Computed values

## ZrSSe, sheet, two layers, turned 180°, S over Zr
LDA (VWN) results
theoretical bandgap energy: 0.39 eV

## Ru2IrNi (#139)
DFT-r2SCAN results
theoretical bandgap energy: 0.00 eV

## NiPdGeSi (#6), superlattice with 1/1 periodicity
DFT-r2SCAN results
theoretical bandgap energy: 0.00 eV

## BeBrCl (#49), superlattice with 2/2 periodicity
HSE06@PBE results
theoretical bandgap energy: 6.69 eV

## SbBiSeTe2, two-dimensional (2D) nanosheet, parallel-stacked bilayer, Te on top of Se
PBE+D3 results
theoretical bandgap energy: 0.46 eV

## In3Ga3P5As (Cm), 2 + 2 superlattice
r²SCAN0 results
theoretical bandgap energy: 2.44 eV

## In2AlGaAs2P2 (#25), superlattice with 1/1 periodicity
GW (G0W0@PBE) results
theoretical bandgap energy: 1.32 eV

## NbWSe2S2 (#187), superlattice with 2/2 periodicity
DFT-PBE results
theoretical bandgap energy: 0.00 eV

## PbSe, sheet, two layers, parallel, Pb over Se
rev-vdW-DF2 results
theoretical bandgap energy: 0.47 eV

## KTaO3 (Pm-3m)
GW (G0W0@PBEsol) results
theoretical bandgap energy: 3.28 eV
expt.: band gap = 3.6 eV (n-type)

## Ba2ZnMoO6 (Fm-3m)
HSE06@PBE results
theoretical bandgap energy: 4.11 eV

## AlBNAs (#156)
RPBE results
theoretical bandgap energy: 0.45 eV

## Pt3Sb (I4/mmm)
vdW-DF-C09 results
theoretical bandgap energy: 0.00 eV

## Li2CuAgF4 (#187), superlattice with 1/1 periodicity
DFT-PBEsol results
theoretical bandgap energy: 0.00 eV

## Sc2AlGaN4 (#10), superlattice with 2/2 periodicity
DFT (LDA) results
theoretical bandgap energy: 0.86 eV

## WMoSe2Te2 (#156)
HSE06@PBE results
theoretical bandgap energy: 1.10 eV